crystal, case, theory, remark, result
amorphous In-Ga-Zn oxide (In:Ga:Zn = 3:2:1), "O atom (bonded to 3 In and 1 Ga; 3.69 Å from the defect) at interstitial H (charge -1; as H on metal; nearest metals In at 1.8 Å, Ga at 2.0 Å, Zn at 2.0 Å, Ga at 2.8 Å and Ga at 3.1 Å)", r2SCAN, such values missed their lab check; a learned potential made the glass; usually not the lowest form at this charge, ¹⁷O NMR quadrupolar coupling parameter C_Q -3.16 MHz; η_Q 0.73
amorphous In-Ga-Zn-O (In:Ga:Zn = 1:2:1), "O atom (bonded to 1 In, 1 Ga and 2 Zn; 3.32 Å from the defect) at interstitial H (charge +1; as a hydroxyl; nearest metals Ga at 2.5 Å, Ga at 2.5 Å, Zn at 2.9 Å, In at 3.0 Å and In at 3.9 Å)", LAK on r²SCAN geometries, such values missed their lab check; a learned potential made the glass, ¹⁷O NMR quadrupolar coupling parameter C_Q 1.46 MHz
"gallium zinc oxide (amorphous, 1 Ga per 2 Zn)", "O atom (bonded to 2 Ga and 1 Zn; 2.98 Å from the defect) at an O vacancy (charge 0; the missing O was bonded to 3 Ga and 1 Zn; nearest metals Ga at 1.6 Å, Ga at 1.7 Å, Ga at 2.1 Å, Zn at 2.4 Å and Ga at 3.1 Å)", HSE06 on r²SCAN geometries, such values missed their lab check; a learned potential made the glass, ¹⁷O NMR quadrupolar coupling parameter C_Q 6.34 MHz
"gallium zinc oxide (amorphous, 1 Ga per 5 Zn)", "O atom (bonded to 1 Ga and 2 Zn; 3.00 Å from the defect) at an O vacancy holding one H (charge -1; as H on metal; the missing O was bonded to 1 Ga and 3 Zn; nearest metals Zn at 1.6 Å, Zn at 2.2 Å, Zn at 2.2 Å, Ga at 2.3 Å and Zn at 3.3 Å)", LAK on r²SCAN geometries, "such values missed their lab check; a learned potential made the glass; it may ionize in a larger cell; metals trap two of the electrons, and in HSE06 such forms are almost never as stable as charge +1", ¹⁷O NMR quadrupolar coupling parameter C_Q 4.59 MHz